First-principles data

amorphous HfO2 with 6.7×10¹⁴ OH/cm², reaction O-H* + Ru(tmm)(CO)3 → O-Ru(CO)3(tmm·H)* (Ru(tmm)(CO)3 = tricarbonyl(trimethylenemethane)ruthenium) at a full inhibitor layer of ethanol (bound by EtOH + OH* → C2H5O* + H2O; 5.9 per nm²), less one molecule per cell,, in-plane cell area 1.19 nm², pressure of the gas 10 Pa | transition-state theory on ωB97M-V//r²SCAN+rVV10 (remark: not checked against measurements; from a constrained structure, not a true saddle; one patch of a glass that a learned potential made; with estimated vibrations) | log10[k(250 °C)/s⁻¹] for the adsorbed precursor state reacting -12.2
diamond cubic Si [Fd-3m], interstitial Rh, in its lowest form at each charge | r2SCAN | minimum principal component of the elastic dipole tensor, charge state -1, Fermi level at the valence band maximum (positive for expansion) 1.3 eV | intermediate principal component of the defect elastic dipole in charge state -1, Fermi energy at the valence-band maximum, positive for a defect that expands the host 3.1 eV | P_1 in the -1 charge state for E_F = E_v (elastic dipole principal values ordered P_1 ≥ P_2 ≥ P_3, positive for dilatation of the crystal) 3.1 eV
amorphous InGaZnO4, O atom (bonded to 2 In and 1 Ga; 3.39 Å from the defect) at interstitial H (charge -1; as H on metal; nearest metals In at 2.1 Å, In at 2.1 Å, Zn at 2.7 Å, Ga at 2.7 Å and In at 2.7 Å) | LAK on r²SCAN geometries (remark: such values missed their lab check; a learned potential made the glass; usually not the lowest form at this charge) | nuclear quadrupole coupling constant C_Q of ¹⁷O -3.84 MHz
additional H atom in a-Ta50N32O18, 1.86, 1.93 and 1.96 Å from nearby tantalum atoms, at the highest TS of one cell's lowest-barrier percolating path | r2SCAN (remark: a learned potential made the glass) | imaginary vibrational frequency of H in the fixed host (lowest of three modes) 449 cm⁻¹ | median of the three hydrogen vibration frequencies in the frozen-host approximation 1276 cm^-1 | vibrational frequency ν_max of H (highest of 3 modes, fixed host) 1791 cm^-1
aqueous cleavage of the Si-N bond of Si(NHSiH3)3-NH2 (a cluster model of silicon nitride) by water (helped by NH4⁺), 1 M etchant, 3 more waters treated explicitly, associative channel | ωB97M-V/SMD//B3LYP-D4 (remark: this method missed its lab check) | free energy of the pre-reaction complex with respect to the isolated reactants at 25 °C 21.7 kJ/mol | G(adduct intermediate) − G(separated reactants) at 25 °C 8.2 kJ/mol | ΔG‡(TS2) with respect to the separated reactants for Si–N bond scission at 25 °C 8.8 kJ/mol | Gibbs free energy of the product complex relative to the separated reactants at 25 °C -25.3 kJ/mol
Ru(0001), with a quarter layer of O in hcp hollows (2×2), reaction SiMe3(NMe2) → C5H14NSi* + H* (by C-H scission, on the surface's metal atoms; SiMe3(NMe2) = (dimethylamino)trimethylsilane), 1.01 nm² cell | rev-vdW-DF2//r²SCAN+rVV10 (remark: not checked against measurements) | reaction energy to the adsorbed products, relative to the separated reactants -0.67 eV
electron-attachment-induced fragmentation of vapor-phase TeOF3 into TeOF2⁻ and neutral F | r²SCAN-D4//ωB97X-D3(BJ) (remark: not checked against measurements) | thermodynamic energy threshold E_thr at 0 K -0.03 eV
tetragonal (P42/nmc) Hf0.25Zr0.75O2 with uncompensated vacancies on 1.56% of the O sites, stress-free, one quasi-random Zr24Hf8O63 cell | r²SCAN+rVV10 (remark: not checked against measurements) | average ion-clamped dielectric constant ε_∞ 5.21
H at an interstitial site in amorphous In-Zn oxide (In:Zn = 5:1 at. ratio), 174-atom supercell, sample 3 | HSE06 + transition-state theory with r²SCAN prefactors (remark: a learned potential made the glass; the activation energy is too high, to judge by measurements; corrected for the glass's own relaxation) | activation energy E_a for diffusion of the defect with charge +1 between 100 and 400 °C 1.05 eV | log10 of the diffusion prefactor in cm²/s (charge +1, 100 to 400 °C) -1.4
aqueous cleavage of the In-O bond of In(OH)2(H2O)-OZn(OH)(H2O)2 (a cluster model of an oxide of In, Ga, Zn or Sn, such as IGZO or ITO) by H2O2 (keeping its O-O bond), 3 extra explicit H2O, [etchant] = 1 M, incoming ligand coordinates to the metal first | LC-ωPBE-D3(BJ)/SMD//B3LYP-D4 (remark: this method missed its lab check; includes the metal's uptake of water; the metal may hold too few waters; forms with a further bridge, which can be much lower, were left out) | free energy of the pre-reaction complex with respect to the isolated reactants at 25 °C 0.7 kJ/mol | Gibbs free energy of the first transition state (In-O bond formation) relative to the separated reactants at 25 °C 14.0 kJ/mol | Gibbs free energy of the first intermediate (bond intact, new non-water ligand on the metal) relative to the separated reactants at 25 °C 6.6 kJ/mol | ΔG‡(TS2, H transfer) measured from the separated reactants at 25 °C 5.7 kJ/mol | relative Gibbs energy ΔG of INT2 (bond uncleaved, incoming non-water group bound to the metal, 25 °C, separated reactants as zero) -2.3 kJ/mol | relative Gibbs energy of the third transition state (hydrogen transfer, 25 °C, separated reactants = 0) 24.0 kJ/mol
amorphous In-Zn oxide (In:Zn = 1:1), O atom (bonded to 3 In; 3.80 Å from the defect) at an O vacancy holding one H (charge -1; as H on metal; the missing O was bonded to 2 In and 1 Zn; nearest metals In at 1.6 Å, In at 1.8 Å, Zn at 2.3 Å, In at 3.2 Å and In at 3.3 Å) | HSE06 on r²SCAN geometries (remark: such values missed their lab check; a learned potential made the glass; the structure isn't a minimum in HSE06; it may ionize in a larger cell; metals trap two of the electrons, and in HSE06 such forms are almost never as stable as charge +1) | nuclear quadrupole coupling constant C_Q of ¹⁷O 5.77 MHz
tetragonal (P42/nmc) phase of Hf0.5Zr0.5O2 doped with Ca on 3.12% of cation sites, with 1.56% of the O sites vacant for charge compensation, on a (111) polar-phase template at -2% epitaxial strain, in its own energetically favored orientation, one Zr16Hf15CaO63 quasirandom configuration | r²SCAN+rVV10 (remark: the tetragonal cell is distorted, and is tetragonal only on average) | effective coordination number of O 3.4 | mean bond length around O 2.140 Å
a-In–Ga–Zn–O with cation ratio In:Ga:Zn = 2:1:1, O atom (bonded to 1 In, 1 Ga and 1 Zn at 1.79 to 2.15 Å), defect-free, melt-quenched sample 5 | LAK on r²SCAN geometries (remark: such values missed their lab check; a learned potential made the glass) | nuclear quadrupole coupling constant C_Q of ¹⁷O 4.05 MHz
RuCp2 adsorbed on 4H-SiC(0001), with one H on each top Si atom, molecular adsorption, coverage 1.02 nm⁻² | r²SCAN+rVV10 | net charge of the adsorbed species by Bader partitioning -0.01 e | E_vac(after adsorption) − E_vac(before adsorption) -0.09 eV
zirconium(IV) silicate (ZrSiO4) [I4_1/amd, tetragonal], F-for-O substitution neighboring interstitial H, charge -1, C1 symmetry, local vibrational mode: the highest of 4, mainly a stretch of Si-H | RPBE at r²SCAN's lattice | harmonic vibrational wavenumber 2224 cm^-1
Si_2O≡Si dangling bond near the interface in Si(001)/SiO2/HfO2, 0.6 Å into the Si from interface 1, the upper (001) face of Si against SiO2, total charge 0, reaction: Si-F + H2O → Si-OH + HF | r²SCAN+rVV10 (remark: one path at one site in one model; not checked against measurements) | E_IS − [E(neutral passivated site) + E(H2O, gas)] 0.78 eV | transition state (TS) energy with the non-interacting neutral passivated defect and H2O gas molecule as the reference 1.98 eV | energy of the reaction end point, taking the isolated charge-neutral passivated site plus H2O(g) as zero -0.74 eV
gaseous GaCl(NEt2), name: chloro(diethylamido)gallium | ωB97X-D3(BJ) | Ga–Cl interatomic distance 2.177 Å | Ga–N interatomic distance 1.833 Å | θ(Cl–Ga–N) 114 °
Al(N(CH3)2)Br adsorbed on Al-terminated Al3Ti(110) | rev-vdW-DF2 | nearest surface Ti distance from adsorbate Al 2.62 Å | shortest adsorbate-surface Al-Al bond length 2.77 Å | nearest surface Al distance from adsorbate N 2.04 Å | aluminum–bromine bond length in the adsorbate 2.34 Å | aluminum–nitrogen bond length in the adsorbate 1.96 Å | carbon–nitrogen bond length in the adsorbate 1.48 Å
the gas-phase dissociation HfCl2(OMe)2 → HfCl2(OMe) + OCH3 | PBE0-D3(BJ)//ωB97X-D3(BJ) (remark: not checked against measurements) | BDE(0 K) 5.06 eV
anatase cell of 8 TiO2 units in which scandium replaces 2 of the titanium atoms and fluorine replaces 2 of the oxygen atoms, lowest-energy configuration found, relaxed to zero stress, space group C2/m, parent anatase axes with a ≤ b | LDA (remark: the same calculation in r2SCAN+rVV10 missed its lab check) | soft-mode frequency (E ∥ a) 75 cm^-1 | b-axis soft-mode frequency 160 cm^-1 | soft TO mode frequency for E ∥ c 156 cm^-1 | soft-mode share of the a-axis lattice permittivity 0.10 | soft-mode share of the b-axis lattice permittivity 0.23 | soft-mode dielectric strength normalised to the sum over all polar phonons (E ∥ c) 0.12
parallel bilayer of HfSe2 on GaSe midway between AbbA BcA and AbbA CaB stacking, stacking written from the bottom layer up, anion sites capitalized, lattice mismatch fully accommodated by strain | optB86b-vdW (remark: not checked against measurements) | potential step (top vacuum minus bottom vacuum) -34.5 mV
fluorinated monoclinic ZrO2(-111), with 18.0 F per nm², band of the Zr-F stretch of F bonded to Zr (6 modes per cell), 1.3 nm² supercell | PBEsol (remark: such values missed their lab check in r2SCAN+rVV10) | harmonic vibrational frequency (intensity-weighted average) 650 cm^-1
gas-phase reaction InCl2(NHiPr) → InHCl2 + HN=CMe2 | r²SCAN-D4//PBE0-D3(BJ) (remark: not checked against measurements) | molar enthalpy of reaction, Δ_rH_m, at 298 K 81.8 kJ/mol
β-trisilicon tetranitride [P6_3/m, hexagonal], Ge-for-N substitution, 3-fold Si-coordinated N site, mean distance 1.73 Å, total magnetic moment 1 μB for q = +2 and 0 μB for q = +1 | DD-r²SCAN + one-dimensional multiphonon theory with HSE06 coupling (remark: one charge is never the lowest (negative U); such values missed their lab check badly, and real capture can be far faster) | direct MPE hole capture cross section at 300 K (initial charge +1) 1.1e-21 cm²